Calculated properties

a Σ3(111) grain boundary in Rh with P in hole 1 / r2SCAN (our DFT code, on a learned potential's structure) / grain boundary specific resistivity 0.9724 fΩ m²
Ru (10-11) GB with N and S co-segregated to interstice 1 and the compressed substitutional site respectively / PET-MAD (a learned potential) / per-defect segregation energy -0.525 eV / excess volume ΔV/A 1.70 angstrom
In-for-Ge substitution at plane 1, site 2 (2 Ge + 2 Si coordination) in a-Ti0.50(Si,Ge)0.50-on-Si0.5Ge0.5 contact sample 7 / PET-MAD (a learned potential, unrelaxed) / segregation energy with respect to a bulk site -0.172 eV
model D of the Si(110)–SiO2 interface with one silicon atom migrating along the O–Si⁴⁺–O linkage around site 29 (Si–O–Si = 158° and 144°) / HSE06 hybrid DFT / defect formation energy E_form, taking the atom in crystalline silicon as the reference 4.59 eV / reaction energy of the hop -1.19 eV / migration barrier height ΔE_m 0.469 eV
O on Al/V/Al(111) (ε = -4.9%) / the mean of r2SCAN and BEEF-vdW / O chemisorption energy at 1/4 ML -3.96 eV / differential O adsorption energy from 1/4 to 1/2 ML -4.16 eV / differential E_ad of O (θ from 1/2 to 1 ML) -4.69 eV / ΔΦ at 1/4 ML 0.17 eV / wavenumber of the perpendicular mode of adsorbed O at 1/4 ML 442 cm^-1 / energy to exchange the top two layers with adsorbed oxygen 0.66 eV atom⁻¹
Cu Σ9(221) GB doped interstitially with O at site 1 (cell enlarged by a factor of 3) / r2SCAN meta-GGA / per-defect segregation energy -0.92 eV / excess volume ΔV/A 0.374 angstrom / grain boundary specific resistivity 0.4166 fΩ m²
a Σ11(113) grain boundary in Cu with S for its roomy atom, in a 2-fold cell / r2SCAN meta-GGA / per-defect segregation energy -0.262 eV / GB energy 0.158 J/m^2 / excess volume ΔV/A 0.894 angstrom / grain boundary specific resistivity 0.6877 fΩ m²
Ir Σ9(114) GB + V_Ir (tight site) / PET-MAD (a learned potential) / per-defect segregation energy 0.000695 eV / GB energy 2.31 J/m^2 / excess volume ΔV/A 0.543 angstrom
Ga-on-Ge defect in atomic layer 3 (site 5, next to 2 Ge and 2 Si atoms) of the Si0.5Ge0.5/amorphous Ti0.50(Si,Ge)0.50 junction, wide sample 7 / a tunnelling model on r2SCAN (VASP, relaxed) / log10(ρc [Ω·cm²]) -9.31
a Σ5(210) grain boundary in Rh with S in hole 1 and C in hole 2 / r2SCAN (our DFT code, on a learned potential's structure, coarse mesh) / per-defect segregation energy -1.06 eV / GB energy -0.641 J/m^2
Rh Σ11(113) GB + B (interstitial, site 1) / LDA (SIESTA, unrelaxed, minimal basis) / grain boundary specific resistivity 0.2634 fΩ m²
O/Y(0001) at -4.5% strain / r2SCAN (our DFT code, free layers: 2, layers: 4) / O chemisorption energy at 1/4 ML -6.35 eV / ΔΦ at 1/4 ML 0.20 eV / wavenumber of the perpendicular mode of adsorbed O at 1/4 ML 280 cm^-1